## reidite-type hafnium(IV) silicate, biaxially strained by +2.4% in the (110) plane
r²SCAN results
lowest optical phonon at the zone centre (negative if imaginary): 132.5 cm⁻¹
mean electronic relative permittivity: 4.034
long-wavelength refractive index (mean over directions): 2.009
measured: unstrained HfSiO4 (phase not stated): electronic permittivity 3.8

## LiO$_{8}$ [Cm], external pressure of 6 GPa
BEEF-vdW results
computed band gap: 0.00 eV

## Ti$_{3}$As$_{4}$ [I-43d]
GGA-PBEsol results
volume: 16.3 Å³ per atom

## Cs$_{2}$CdSnBr$_{6}$ [Fm-3m]
GGA-PBEsol results
hole mass (harmonic mean over directions): 0.475 m_e
shear modulus (Hill average): 10.58 GPa
Young's modulus (Hill average): 27.95 GPa
elastic constant C11: 50.43 GPa
elastic constant C12: 13.94 GPa

## calcium pyrovanadate [C2/m]
LDA results
volume: 14.1 Å³ per atom

## ScHfN [P3m1]
r²SCAN results
resistivity at 300 K: 50.9 μΩ cm

## ordered HgS$_{0.8}$Te$_{0.2}$ [I-4m2]
Stillinger-Weber (force field) results
bulk modulus: 61 GPa

## In$_{3}$Ga$_{2}$Al$_{2}$P$_{7}$ [I-4m2], same cell size and shape as In$_{3}$Ga$_{2}$Al$_{2}$As$_{7}$
HSE06 results
remark: without LO-TO splitting
top optical phonon: 410 cm⁻¹

## BaPdTe [P-6m2]
HSE06 results
remark: doubtful
computed smallest direct gap: 1.141 eV

## Mn4RhAu3 [I4/mmm]
r²SCAN results
remark: not the ground state; doubtful: it relaxed to a cell whose proportions differ from the given one's by over 8%; without LO-TO splitting
top optical phonon: 223 cm⁻¹

## Zr$_{3}$GeO$_{8}$ [Pmmm]
rigid-ion Morse (force field) results
lowest optical phonon at the zone centre (negative if imaginary): -28.48 cm⁻¹

## SrZn2F6 [C2/m], +1.2% biaxial strain in the (001) plane
GGA-PBEsol results
remark: without LO-TO splitting
top optical phonon: 458 cm⁻¹